{"formula": "YInGaAlN4", "sg": "No. 6", "xc": "MS-PBEl", "volume [Å³/atom]": 13.7}
{"formula": "AlBiS2", "sg": "No. 15", "xc": "MACE-MPA-0 (machine-learned potential)", "energy of formation [eV/atom]": -0.76}
{"formula": "HfZr2Se3Te3", "sg": "No. 156", "case": "at p = 3 GPa", "xc": "HSEsol", "theoretical band gap [eV]": 0.00}
{"formula": "RbMgCl3", "sg": "No. 221", "case": "biaxially strained by +0.5% in the (110) plane", "xc": "PBEsol+D3", "theoretical band gap [eV]": 4.30}
{"formula": "HgGa2Se4", "sg": "No. 111", "xc": "HISS", "remark": "without LO-TO splitting", "top optical phonon [cm-1]": 277}
{"formula": "V2H", "sg": "C2/m", "xc": "HSEsol", "theoretical band gap [eV]": 0.00, "observed": "VH0.5 (alloy): band gap 0 eV (a metal, no gap)"}
{"formula": "HfZrSb", "sg": "C2/c", "xc": "DFT (r2SCAN)", "energy of formation [eV/atom]": -0.63}
{"formula": "RbK2H3", "sg": "No. 71", "xc": "DFT (r2SCAN)", "volume [Å³/atom]": 25.3}
{"formula": "SrMgAg5", "sg": "No. 119", "case": "+0.75% strain applied along the [001] axis", "xc": "mBEEF", "density of states within about 0.2 eV of the Fermi level [states/eV per atom]": 0.367}
{"formula": "MgV2S6", "sg": "C2/m", "xc": "DFT (r2SCAN)", "volume [Å³/atom]": 23.1}
{"formula": "ordered CoSn0.25Ge1.75", "sg": "No. 215", "xc": "DFT (r2SCAN)", "energy of formation [eV/atom]": 0.02}
{"formula": "Pb3ZnSTe2Se", "sg": "No. 6", "case": "-2.4% strain applied along the [001] axis", "xc": "DFT (PBEsol)", "volume [Å³/atom]": 29.3}
{"formula": "ordered AgTe0.25S1.75", "sg": "No. 1", "case": "biaxially strained by +3.6% in the (001) plane, cell otherwise fixed", "xc": "DFT (PBEsol)", "lowest optical phonon at the zone centre (negative if imaginary) [cm⁻¹]": 21.82}
{"formula": "EuIrGe2", "sg": "No. 166", "xc": "MACE-MPA-0 (machine-learned potential)", "remark": "without LO-TO splitting", "top optical phonon [cm-1]": 185}
{"formula": "SrMgPt2Al", "sg": "No. 119", "xc": "hybrid DFT (HSE06)", "lowest optical phonon at the zone centre (negative if imaginary) [cm⁻¹]": 91.76}
{"formula": "ZrNb5", "sg": "Cmmm", "xc": "DFT (PBEsol)", "density of states within about 0.2 eV of the Fermi level [states/eV per atom]": 1.570, "shear modulus (Hill average) [GPa]": 24.08, "Young's modulus (Hill average) [GPa]": 68.80, "Drude plasma energy (mean over directions) [eV]": 6.699, "resistivity times mean free path, ρλ (mean over directions) [10⁻¹⁶ Ω m²]": 5.212, "Poisson's ratio (Hill average)": 0.428}
{"formula": "GaAl2P3", "sg": "Imm2", "case": "at 2 GPa", "xc": "PET-OMAD-S (machine-learned potential)", "mean lattice thermal conductivity at 300 K [W/(m K)]": 37.30, "mean lattice thermal conductivity at 300 K with a single isotope of each element [W/(m K)]": 38.05}
{"formula": "TiTa3", "sg": "No. 63", "xc": "DFT (r2SCAN)", "density [g/cm³]": 13.79, "mean distance to the nearest neighbour [Å]": 2.825, "lattice constant a [Å]": 6.593, "lattice constant b [Å]": 9.310, "lattice constant c [Å]": 4.635, "mean distance from the Ta site to its first shell of neighbours [Å]": 3.022}
{"formula": "Y3PdIn2", "sg": "No. 164", "xc": "PET-OMAD-S (machine-learned potential)", "shear modulus (Hill average) [GPa]": 11.83, "Young's modulus (Hill average) [GPa]": 33.57, "elastic constant C11 [GPa]": 96.00, "elastic constant C12 [GPa]": 68.02, "elastic constant C13 [GPa]": 42.72, "elastic constant C33 [GPa]": 118.0}
{"formula": "SrH2", "sg": "No. 62", "case": "using the CaH2 cell parameters", "xc": "hybrid DFT (HSE06)", "theoretical band gap [eV]": 4.08}
{"formula": "Ag3Cl2At", "sg": "No. 44", "xc": "DFT (PBEsol)", "remark": "doubtful: it relaxed to a cell whose proportions differ from the given one's by over 8%; without LO-TO splitting", "top optical phonon [cm-1]": 194}
{"formula": "Cu2Al2Se3S", "sg": "Pm", "xc": "DFT (r2SCAN)", "volume [Å³/atom]": 25.7}
{"formula": "SnGe6Pb", "sg": "No. 160", "xc": "GFN1-xTB (tight binding)", "remark": "without LO-TO splitting", "top optical phonon [cm-1]": 213}
{"formula": "LaAgCdSb2", "sg": "No. 156", "case": "at p = 2 GPa", "xc": "DD-RSH-CAM", "theoretical smallest direct gap [eV]": 0.900}